* amorphous SiO2 with 4.1 OH per nm², etch step (*O)2Si(OH)2 + HF(g) → (*O)SiF(OH)2 + *OH (HF breaking the Si-O back bond), at a site where one Si atom starts bonded to O at 1.60, O at 1.63, O at 1.64, O at 1.64 Å, 1.45 nm² cell: ωB97M-V//r²SCAN+rVV10 (remark: r2SCAN+rVV10 missed its lab check on barriers; one patch of a glass that a learned potential made; one site of one small amorphous model; the surface is metastable, as it has a lower form) forward activation barrier starting from the adsorbed reactant 1.09 eV, TS energy relative to separated reactants 0.45 eV
* amorphous HfO2 with 6.7 OH/nm², reaction C3H9Si* + H2O → C3H10OSi + H* at a full inhibitor layer of methoxytrimethylsilane (bound by SiMe3(OMe) + H* → SiC3H9* + CH4O; 2.5 per nm²), lateral cell area: 1.19 nm²: r²SCAN+rVV10 (remark: this method missed its lab check on layers' densities and losses; one patch of a glass that a learned potential made) E_TS − E_IS, with the adsorbed state as initial state (IS) 2.12 eV, TS energy relative to separated reactants 1.11 eV, ΔE_rxn (separated reactants → adsorbed products) -0.28 eV, energy of the separated products relative to the separated reactants 0.43 eV, desorption energy of the gaseous by-product 0.71 eV
* Cl-covered Si(001)-2×1, strained by −3.0% in its plane, reaction H(g) + Cl* → HCl(g) (abstraction by a radical) at a surface Si atom, 2.22 nm² slab cell: HSE06-D3(BJ)//r²SCAN+rVV10 with a ωB97M-V cluster correction (remark: r2SCAN+rVV10 missed its lab check on barriers) surface reaction barrier from the adsorbed reactant, E_act 0.53 eV, transition state energy with respect to the isolated reactants 0.54 eV, reverse barrier from the adsorbed products 1.05 eV, energetic span δE, max(E_j − E_i) with state j after state i, desorption included 0.54 eV
* otherwise clean Ge(001)-2×1, strained by +1.5% in its plane, reaction SiH2* → SiH* + H* (decomposition of an adsorbed fragment; the group's H moves to a surface Ge atom that is two bonds from its site) bridging the two atoms of one dimer (Ge and Ge), 2.64 nm² cell: rev-vdW-DF2//r²SCAN+rVV10 (remark: r2SCAN+rVV10 missed its lab check on barriers) ΔE‡ 1.20 eV, barrier for the reverse reaction 0.96 eV